Within PBE, Mg₄As₂O₉ (P3̄, no. 147) (2 GPa) is found to have a volume of 10.0 Å³/atom.